DFT results

Ru2AlGe [P4/mmm, no. 123] by RPA@r2SCAN (remark: doubtful: the cell and its end members may not have kept one structure) -> alloy formation enthalpy from the Pm-3m parent compounds RuAl and RuGe -39.07 meV atom⁻¹